Calculated properties

KZn4As2P (space group P4/mmm) was studied in HSE06, where its assured HSE06 complexity factor for holes equals 2.9, its assured HSE06 hole DOS effective mass equals 1.46 m₀, its electron complexity factor (HSE06) equals 4.3, its HSE06 electron effective mass along the lightest direction equals 0.17 m₀, its minimum same-k energy spacing from the lowest conduction band to the next near the conduction band minimum in HSE06 equals 1.01 eV and its assured Fermi surface complexity factor for electrons from HSE06 equals 4.3.
Within r2SCAN, Be2GaO2(BO3) (space group Imma) is found to have a mass density of 4.07 g/cm^3, a signed distance to the hull of all other phases (positive above) of 81 meV per atom and a cohesive energy of the solid of 5.97 eV per atom.
Gd$_{8}$Sc$_{8}$W$_{7}$TeO$_{48}$ (space group P1) (gap: HSE06, wavelength: 193, period: 100, width: 30, height: 150) was studied in Meep, on r2SCAN with the gap of HSE06, where its extinction ratio of the wire-grid polariser at a wavelength of 193 nm equals 55.2 dB and its wire-grid transmittance T at λ = 193 nm equals 28 %.
A (100) slab of PbSe$_{3}$ (space group P-42$_{1}$m) was studied in r2SCAN+rVV10 (remark: perhaps lowered by a distortion), where its specific surface energy equals 0.38 J/m^2.